DFT results

According to DFT (r2SCAN), the (10-10) surface of Mg6MnGa2 (P-62m) (20.8 Å film) (remark: not the ground state) has a mean nearest-neighbor separation of 2.883 Å, a vertical distance between the film's topmost and bottommost nuclei of 19.08 Å and a minimum nearest-neighbour distance of 2.828 Å.
According to PET-MAD-S 1.6 (machine-learned potential), Au₅InY₄ (No. 123) has an elastic stiffness constant C44 of 24.38 GPa, a Poisson's ratio (Voigt–Reuss–Hill average) of 0.340, a polycrystalline longitudinal sound velocity of 3.213 km/s, a transverse sound velocity v_t of the polycrystalline aggregate of 1.582 km/s and a Debye temperature from elastic wave velocities of 186.5 K.
According to r2SCAN-L, P substituting for Se in MgCd3Se4 (P-43m) (1 in 16) (remark: doubtful: it includes the strain energy of another functional's geometry) has a substitutional energy of 2.44 eV.
According to DFT (PBEsol), Cr₃GaV₄ (No. 123) has a DOS within ~0.4 eV of E_F of 0.883 states/eV per atom.
At the PET-OMAD-S (machine-learned potential) level, As₃BiIr₄S₄ (No. 146) shows a bulk modulus of 158 GPa.
At the PET-OMat-S (machine-learned potential) level, Mg3Y3PtPd2 (P-62m) shows a wavenumber of the lowest-lying optical phonon at the Brillouin zone centre (negative if imaginary) of 80.57 cm-1.
According to DFT (PBEsol), the (110) surface of Cd2SnO4 (C2/m) (12.5 Å film) has an ionisation energy of 6.47 eV.
At the DFT (PBEsol) level, the (001) surface of Y4CTe2 (C2/m) (21.8 Å film) shows a DOS within ~0.2 eV of E_F of 0.654 states/eV per atom.
According to DFT (r2SCAN), the (110) surface of MnAuAg (I4mm) (11.8 Å film) has a total magnetic moment per atom of 1.48 μ_B/atom.
According to DFT (PBEsol), OS₅W₂ (No. 139) has a shear modulus (VRH average) of 44.16 GPa, a Young's modulus (Voigt–Reuss–Hill average) of 117.7 GPa, a Poisson's ratio (Voigt–Reuss–Hill average) of 0.333, a polycrystalline longitudinal sound velocity of 5.948 km/s, a transverse sound velocity v_t of the polycrystalline aggregate of 2.977 km/s and a Debye temperature from elastic wave velocities of 351.4 K.
At the AM05 level, Hf₆RhSn₂ (No. 189) shows a DOS within ~0.4 eV of E_F of 0.824 states/eV per atom.
According to DFT (r2SCAN), a neutral vacant Y site (Vac_Y) (site 1 of 2) in As₄CaHfY₂ (No. 10) (supercell size: 32 atoms) has a mean outward relaxation of the nearest neighbours around the defect of 0.073 Å and a max. displacement of host atoms of 0.106 Å.
At the DFT (PBEsol) level, a neutral Ga vacancy in ScTi2Ga4 (I4/mmm) (28-atom cell) shows a DOS within ~0.4 eV of E_F of 0.844 states/eV per atom.
At the r2SCAN+rVV10 level, a neutral Ir vacancy in Ti2FeIr (Fm-3m) (32-atom cell) (remark: doubtful) shows a DOS within ~0.4 eV of E_F of 0.532 states/eV per atom, a spin polarisation near the Fermi level of 33.42 %, a total spin moment m_s of the cell of 4.234 Bohr magnetons and a largest atomic spin magnetic moment of 1.999 Bohr magnetons.
According to DFT (r2SCAN), Ag₅Pt₇(0 0 1) (No. 12) (13.7 Å slab) has a theoretical energy gap of 0.00 eV.
At the DFT (PBEsol) level, L21 AlFe₂Mn (remark: not the ground state) shows a DOS within ~0.2 eV of E_F of 0.515 states/eV per atom, a ⟨v_F⟩ of 1.120 10⁵ m/s, a spin polarisation near the Fermi level of 79.56 % and a largest atomic spin magnetic moment of 2.159 Bohr magnetons.